Computed values

Q: What does PET-MAD-S 1.6 (machine-learned potential) give for ordered Sc0.75In0.25N [I4/mmm, no. 139]?
A: The E_rel (reference: C2/m ordering, 46% unlike pairs) is 4.523 meV atom⁻¹.

Q: What does r2SCAN+rVV10 give for Ta3WC4 [C2/c, no. 15] (remark: doubtful: it includes the strain energy of another functional's geometry)?
A: The E_rel (reference: C2/m ordering, 46% unlike pairs) is 5.183 meV atom⁻¹.